DFT results

crystal	space group	case	functional	remark	result
TiSi2	Fddd	freestanding 1.24 nm thick membrane with (010) surface orientation, made, a < b < c, 18 atomic layers thick, both surfaces Si-terminated and cut 0.72 Å above the next Ti layer, ordered O adlayer of 4.9 atoms/nm² on the top surface, transport along [100] at 300 K	r2SCAN	not checked against measurements	width-normalised Sharvin conductance G_Sh/W 8.38 G₀/nm; specific ballistic conductance G_b/A 0.526 ×10¹⁵ S/m²; per-area ballistic conductance ratio (G/A)/(G/A)_bulk 0.786; bulk-normalized conductivity (CRTA, same τ as bulk) 0.563; ballistic conductance relative to the clean film along the same crystal direction 0.909
WC	P-6m2	freestanding 1.28 nm thick membrane with (0001) surface orientation, made, conduction along [1-100] at 300 K, ordered array of 6.8 hydrogen adatoms per nm² on the upper face of 9 atomic layers ending in tungsten on both sides	PBEsol on rescaled r2SCAN geometries	not checked against measurements	width-normalised Sharvin conductance G_Sh/W 7.31 G₀/nm; specific ballistic conductance G_b/A 0.445 ×10¹⁵ S/m²; per-area ballistic conductance ratio (G/A)/(G/A)_bulk 1.47; bulk-normalized conductivity (CRTA, same τ as bulk) 1.23; ballistic conductance relative to the clean film along the same crystal direction 1.05
NbP	I41md	free-standing 0.66 nm thick (112) film, 6 atomic layers, unlike faces with the top one Nb-terminated, with 3.4 Cl atoms/nm² adsorbed in an ordered layer on the top face, 300 K, current along [11-1]	r2SCAN	not checked against measurements; magnetic here, unlike the bulk, perhaps spuriously; functionals differ widely on its moments	ballistic conductance per unit width at E − E_F = -0.2 eV 1.94 G₀/nm; ballistic conductance per unit width at E − E_F = -0.1 eV 1.94 G₀/nm; ballistic conductance per unit width at E − E_F = +0.1 eV 1.35 G₀/nm; ballistic conductance per unit width at E − E_F = +0.2 eV 1.26 G₀/nm
TaSi2	P6222	free-standing 0.37 nm thick (10-10) film, 5 atomic layers, both faces Si-terminated and cut 0.66 Å above the next Si layer, 300 K, current along [1-210]	r2SCAN	not checked against measurements	ballistic conductance per unit width at E − E_F = -0.2 eV 2.75 G₀/nm; ballistic conductance per unit width at E − E_F = -0.1 eV 2.42 G₀/nm; ballistic conductance per unit width at E − E_F = +0.1 eV 2.83 G₀/nm; ballistic conductance per unit width at E − E_F = +0.2 eV 2.62 G₀/nm
HfSi2	Cmcm	freestanding 1.89 nm thick membrane with (110) surface orientation, made, 32-layer slab, Si-terminated on both sides, outermost Si–Si interlayer spacing 0.38 Å before relaxation, transport along [1-10] at 300 K	RPBE on rescaled r2SCAN geometries	not checked against measurements	ballistic conductance per unit width at E − E_F = -0.2 eV 3.77 G₀/nm; ballistic conductance per unit width at E − E_F = -0.1 eV 4.19 G₀/nm; ballistic conductance per unit width at E − E_F = +0.1 eV 3.62 G₀/nm; ballistic conductance per unit width at E − E_F = +0.2 eV 3.97 G₀/nm
Pd2Al3	P-3m1	freestanding 0.63 nm thick membrane with (11-20) surface orientation, made, number of atomic layers: 3, T: 300 K, transport axis: [0001]	r2SCAN	not checked against measurements	width-normalised Sharvin conductance G_Sh/W 5.85 G₀/nm; specific ballistic conductance G_b/A 0.716 ×10¹⁵ S/m²; per-area ballistic conductance ratio (G/A)/(G/A)_bulk 1.65; bulk-normalized conductivity (CRTA, same τ as bulk) 1.38
Ni2Al3	P-3m1	free-standing 1.11 nm thick (10-10) film, 10 atomic layers, both faces Al-terminated, 300 K, current along [0001]	r2SCAN	not checked against measurements	width-normalised Sharvin conductance G_Sh/W 4.70 G₀/nm; specific ballistic conductance G_b/A 0.329 ×10¹⁵ S/m²; per-area ballistic conductance ratio (G/A)/(G/A)_bulk 0.769; bulk-normalized conductivity (CRTA, same τ as bulk) 0.633
Re	P63/mmc	free-standing 0.42 nm thick (10-11) film, 4 atomic layers, both faces Re-terminated and cut 0.35 Å above the next layer, 300 K, current along [1-210]	PBEsol on rescaled r2SCAN geometries	not checked against measurements	ballistic conductance per unit width at E − E_F = -0.2 eV 10.3 G₀/nm; ballistic conductance per unit width at E − E_F = -0.1 eV 9.07 G₀/nm; ballistic conductance per unit width at E − E_F = +0.1 eV 9.02 G₀/nm; ballistic conductance per unit width at E − E_F = +0.2 eV 9.98 G₀/nm